DFT results

Calculations on rhombohedral GaBP2 in R3m, no. 160 (-1.5% uniaxial strain parallel to [1-100]) with PBEsol on HSE06 bands with spin–orbit coupling (remark: doubtful) yield a μp (⊥ stress, avg., 300 K) of 476.7 cm²/Vs.